DFT results

Formula; System; Method; Remark; Result
ZrO2:Gd (Pca2₁, 6.25% cation-site substitution, 1.56% of O sites vacant for charge balance); (111) film, +1% biaxial strain, Zr30Gd2O63 SQS cell, homogeneous polarization switching via the tetragonal phase; GGA-PBEsol; "not checked against measurements; the tetragonal structure is distorted"; "polarization reversal barrier 25.5 meV per formula unit; ΔE(reversed − initial), same dopant site occupancy 11.2 meV per formula unit; c-axis spontaneous polarization, half the polarization change on switching 46.3 μC/cm²"
wurtzite GaN with Mg on 25% of the cation sites and Hf on 25% of the cation sites; stress-free, one quasi-random Ga24Mg12Hf12N48 cell, uniform polarization reversal through the layered hexagonal structure; r2SCAN+rVV10; not checked against measurements; "polarization reversal barrier 115.5 meV per formula unit; ΔE(reversed − initial), same dopant site occupancy -1.7 meV per formula unit; c-axis spontaneous polarization, half the polarization change on switching 109.3 μC/cm²"
wurtzite-type GaN with scandium on 33.3% of the cation sites, segregated to every second (0001) plane; Ga32Sc16N48 cell relaxed to zero stress, spatially uniform P reversal passing through the layered hexagonal configuration; r²SCAN; not checked against measurements; "polarization reversal barrier 228.0 meV per formula unit; ΔE(reversed − initial), same dopant site occupancy 0.2 meV per formula unit"
wurtzite GaN doped with 50% Sc on the cation sites; (0001) film, biaxial strain ε = -2%, one Ga24Sc24N48 quasirandom cell, lowest-lying unconstrained +P to −P path found, 48 f.u.; HSE06 on r2SCAN+rVV10 geometries; not checked against measurements; polarization reversal barrier 70.9 meV per formula unit
HfO2:Ni (Pca2₁, 6.25% cation-site substitution, 3.12% of O sites vacant for charge balance); zero pressure, single Hf30Ni2O62 SQS realization, uniform (no nucleation or domain walls) switching through the tetragonal phase; HSE06 on r2SCAN+rVV10 geometries; "not checked against measurements; the tetragonal structure is distorted"; polarization reversal barrier 58.0 meV per formula unit
La–Gd co-doped polar o-phase HfO2 (Pca2_1) with La on 6.25% and Gd on 6.25% of cation sites, compensated by vacancies on 3.12% of O sites; σ = 0, Hf28La2Gd2O62 SQS (one configuration), lowest path found for P reversal of 32 f.u., no constraint on the path; r²SCAN; not checked against measurements; polarization reversal barrier 15.9 meV per formula unit
wurtzite-type AlN with indium on 16.7% of the cation sites, segregated to every second (0001) plane; Al40In8N48 cell relaxed to zero stress, spatially uniform P reversal passing through the layered hexagonal configuration; r²SCAN; not checked against measurements; "polarization reversal barrier 343.5 meV per formula unit; ΔE(reversed − initial), same dopant site occupancy 0.1 meV per formula unit; c-axis spontaneous polarization, half the polarization change on switching 131.2 μC/cm²"
polar orthorhombic (Pca21) HfO2 with Ca on 3.12% of the cation sites and compensating vacancies on 1.56% of the O sites; (001) film at +2% biaxial strain, one quasi-random Hf31CaO63 cell, uniform polarization reversal with oxygen crossing the cation planes, through Pbcm; LDA; not checked against measurements; "polarization reversal barrier 157.5 meV per formula unit; ΔE(reversed − initial), same dopant site occupancy -0.1 meV per formula unit; c-axis spontaneous polarization, half the polarization change on switching 67.0 μC/cm²"
polar orthorhombic (Pca21) ZrO2 with La on 12.5% of the cation sites and compensating vacancies on 3.12% of the O sites, with the dopants filling adjacent cation planes in turn, normal to the polar phase's b axis; stress-free, Zr28La4O62 cell, uniform polarization reversal with the polar and spacer layers swapping roles; LDA; not checked against measurements; "polarization reversal barrier 35.8 meV per formula unit; ΔE(reversed − initial), same dopant site occupancy 33.2 meV per formula unit; c-axis spontaneous polarization, half the polarization change on switching 38.7 μC/cm²"
polar orthorhombic (Pca21) HfO2 with Gd on 6.25% of the cation sites and Ta on 6.25% of the cation sites; stress-free, one quasi-random Hf28Gd2Ta2O64 cell, uniform polarization reversal through the tetragonal structure; r2SCAN+rVV10; not checked against measurements; "polarization reversal barrier 66.8 meV per formula unit; ΔE(reversed − initial), same dopant site occupancy -4.0 meV per formula unit; c-axis spontaneous polarization, half the polarization change on switching 53.4 μC/cm²"
ZrO2:Er (Pca2₁, 6.25% cation-site substitution, 1.56% of O sites vacant for charge balance); zero pressure, single Zr30Er2O63 SQS realization, uniform (no nucleation or domain walls) switching through the tetragonal phase; r²SCAN; not checked against measurements; "polarization reversal barrier 30.5 meV per formula unit; ΔE(reversed − initial), same dopant site occupancy 12.3 meV per formula unit; c-axis spontaneous polarization, half the polarization change on switching 46.6 μC/cm²"
wz-AlN with Sc on 50% of all cation sites, added plane by plane to adjacent (0001) layers; Al24Sc24N48 cell relaxed to zero stress, spatially uniform P reversal passing through the layered hexagonal configuration; r2SCAN+rVV10; not checked against measurements; "polarization reversal barrier 35.7 meV per formula unit; ΔE(reversed − initial), same dopant site occupancy 0.0 meV per formula unit"
polar orthorhombic (Pca21) Hf0.75Zr0.25O2 with uncompensated vacancies on 1.56% of the O sites; stress-free, one quasi-random Hf24Zr8O63 cell, uniform polarization reversal with oxygen crossing the cation planes, through Pbcm; GGA-PBEsol; not checked against measurements; "polarization reversal barrier 150.8 meV per formula unit; ΔE(reversed − initial), same dopant site occupancy 1.4 meV per formula unit; c-axis spontaneous polarization, half the polarization change on switching 66.6 μC/cm²"
wurtzite AlN doped with 8.33% Yb on the cation sites; σ = 0, Al44Yb4N48 SQS (one configuration), lowest path found for P reversal of 48 f.u., no constraint on the path; r2SCAN+rVV10; not checked against measurements; polarization reversal barrier 75.5 meV per formula unit
Pca2₁ Hf0.5Zr0.5O2 with Y on 12.5% and Nb on 12.5% of the cation sites; σ = 0, Hf12Zr12Y4Nb4O64 SQS (one configuration), lowest path found for P reversal of 32 f.u., no constraint on the path; LDA; not checked against measurements; polarization reversal barrier 25.3 meV per formula unit
polar orthorhombic (Pca21) ZrO2 with Ti on 6.25% of the cation sites; (001)-oriented film at -3% epitaxial strain, biaxial, one Zr30Ti2O64 special quasirandom structure, uniform switching in which polar layers become spacers and vice versa; GGA-PBEsol; not checked against measurements; "polarization reversal barrier 46.9 meV per formula unit; ΔE(reversed − initial), same dopant site occupancy 0.0 meV per formula unit; c-axis spontaneous polarization, half the polarization change on switching 65.7 μC/cm²"